Computed values

r2SCAN+rVV10 predicts that C1 F7 N1 (space group P2_1/m, monoclinic) has a computed electronic band gap of 7.41 eV.
an optimally tuned hybrid with spin-orbit coupling predicts that O4 Sc1 Y1 (space group Cm, monoclinic) has a computed electronic band gap of 6.60 eV.
HSE06 gives Au1 Ga1 Te2 (space group I-42d, tetragonal) a computed electronic band gap of 0.28 eV.
HSE06 predicts that As3 Ge3 In1 Se1 (space group F222, orthorhombic) has a computed electronic band gap of 0.91 eV.